1. Sc2CoIn in P4/mmm, no. 123: r2SCAN (remark: the magnetic order is undecided) net magnetic moment μ 0.25 Bohr magnetons per atom
2. PbLa2GeMo2O12 in C2/c, temperature: 300: Boltzmann equation in PET-MAD, on a structure that the potential relaxed and DFT didn't average lattice thermal conductivity at 300 K from the Boltzmann transport equation with a machine-learned potential 1.00 W/(m K), lattice thermal conductivity along the most conductive direction at 300 K from the Boltzmann transport equation with a machine-learned potential 1.06 W/(m K), κ_L along the lowest-κ direction at 300 K (MLIP, BTE) 0.94 W/(m K), lattice thermal conductivity anisotropy ratio κ_max/κ_min at 300 K (BTE, machine-learned potential) 1.12, mean lattice contribution to the thermal conductivity at 300 K with all elements monoisotopic (Boltzmann equation, machine-learnt potential) 1.00 W/(m K), MLIP-BTE average phonon linewidth normalized by frequency at 300 K 5.50 %
3. Ba2Ge4Te3Se7 in R32, no. 155: G0W0 with spin-orbit coupling computed band gap 1.52 eV
4. Ag2NbMo2Te6 in C2/m, no. 12: r2SCAN+rVV10 E_f -0.21 eV per atom
5. Ga6W7(PO4)6Te14 in P3: HSE06+D3 E_f -1.41 eV per atom
6. Cu13Al2SnS16 in Cm, no. 8: r2SCAN V/N 17.8 Å3/atom
7. GaGeSe in P-3m1, no. 164, gap: HSE06, wavelength: 589, thickness: 500: r2SCAN with spin-orbit coupling, by independent particles and with the shift to HSE06's gap, at long wavelengths zero-frequency IPA refractive index n(0) including spin–orbit interaction 2.99, static birefringence Δn (IPA, with SOC) 0.031
8. ZrSnO4 in P2/c, no. 13, temperature: 300: r2SCAN max. principal κ_L (300 K, BTE, r2SCAN) 14.25 W/(m K), κ_L (avg., isotopically pure, 300 K, r2SCAN-BTE) 12.72 W/(m K), proportion of heat-carrying phonon scattering due to four-phonon interactions in an r2SCAN BTE calculation at 300 K 2.6 %, thermal-conductivity-weighted median phonon mean free path at 300 K from r2SCAN BTE calculations 49.3 nm, aa component of the lattice thermal conductivity tensor at 300 K (BTE with r2SCAN force constants) 14.13 W/(m K), b-axis lattice thermal conductivity at 300 K from the Boltzmann transport equation with r2SCAN 10.30 W/(m K)
9. Cu3AgSnP10 in R3m, no. 160, temperature: 600, bands: hse06, carriers: electrons, doping: 19: strained cells' levels (r2SCAN, without spin-orbit coupling) conduction-band deformation potential 2.1 eV
10. Cu(BF4)F in P-1, no. 2: r2SCAN+U+rVV10 (remark: without LO-TO splitting) highest optical phonon frequency at Γ 1103 cm^-1
11. LaBO3 in Pmma, no. 51: r2SCAN modulus of rigidity 52 GPa, E 136 GPa
12. Ba3Nb5O14N in P4bm, no. 100: r2SCANh V/N 14.0 Å3/atom
13. HgGe5Si2SbAs in P3m1, no. 156: Meep, on r2SCAN with the gap of HSE06 365 nm extinction ratio as a wire-grid polarizer 46.4 dB, wire-grid polarizer transmittance at 365 nm 57 %
14. YCo3O6 in Cm, no. 8, temperature: 300: Boltzmann equation in PET-MAD, on a structure that the potential relaxed and DFT didn't average lattice thermal conductivity at 300 K from the Boltzmann transport equation with a machine-learned potential 33.78 W/(m K), lattice thermal conductivity along the most conductive direction at 300 K from the Boltzmann transport equation with a machine-learned potential 42.74 W/(m K), κ_L along the lowest-κ direction at 300 K (MLIP, BTE) 18.41 W/(m K), lattice thermal conductivity anisotropy ratio κ_max/κ_min at 300 K (BTE, machine-learned potential) 2.32, mean lattice contribution to the thermal conductivity at 300 K with all elements monoisotopic (Boltzmann equation, machine-learnt potential) 33.81 W/(m K), MLIP-BTE average phonon linewidth normalized by frequency at 300 K 0.44 %
15. SrNi12B6 in R-3m: r2SCAN hyperbolic bandwidth 0.00 eV, C*_ab 6, perceptual lightness L* 79, CIE a* 1, CIELAB yellow-blue coordinate b* 6, minimum principal-axis plasma energy ħω_p,min 3.23 eV
16. Zn2TeSe in P-4m2, no. 115: r2SCAN+rVV10 E_f -0.66 eV per atom
17. Zr2N in P42/mnm, no. 136: PBEsol V/N 15.7 Å3/atom
18. Mo2Si2O7 in C2/m, no. 12: a learned potential, quasi-harmonic to first order, on a structure that the potential relaxed and DFT didn't average linear thermal expansion coefficient at 300 K (machine-learning potential) 2.1 10⁻⁶/K, MLIP-predicted mean CLTE, 300 K to 1000 K 3.3 10⁻⁶/K, MLIP-predicted mode-averaged Gruneisen parameter at T = 300 K 0.48, MLIP-predicted isochoric thermal pressure coefficient at 300 K 1.13 MPa/K
19. LiBa4Ge2ON5 in P-1, no. 2, gap: G0W0, wavelength: 193, period: 100, width: 30, height: 150: r2SCAN with the gap of G0W0@r2SCAN, with independent particles film refractive index at 193 nm 2.28, imaginary refractive index k of the film at 193 nm 1.13
20. KMoO3 in Pm-3m, no. 221: r2SCAN, from the Fermi surface ⟨ω_p⟩ 5.11 eV
21. TaCu3Po4 in P-43m, (311) surface: r2SCAN (remark: perhaps lowered by a distortion) specific surface energy 0.43 J/m^2
22. HfO2 in Pnma, no. 62: r2SCAN0 net magnetic moment μ 0.00 Bohr magnetons per atom
23. MgTiTeO6 in P42nm, no. 102, temperature: 300: Boltzmann equation in PET-MAD, on a structure that the potential relaxed and DFT didn't average lattice thermal conductivity at 300 K from the Boltzmann transport equation with a machine-learned potential 13.51 W/(m K), lattice thermal conductivity along the most conductive direction at 300 K from the Boltzmann transport equation with a machine-learned potential 13.60 W/(m K), κ_L along the lowest-κ direction at 300 K (MLIP, BTE) 13.33 W/(m K), lattice thermal conductivity anisotropy ratio κ_max/κ_min at 300 K (BTE, machine-learned potential) 1.02, mean lattice contribution to the thermal conductivity at 300 K with all elements monoisotopic (Boltzmann equation, machine-learnt potential) 13.72 W/(m K), MLIP-BTE average phonon linewidth normalized by frequency at 300 K 1.35 %
24. Y2CrO6 in P42/nnm, no. 134: r2SCAN density 4.45 g/cm3, cohesive energy 6.20 eV per atom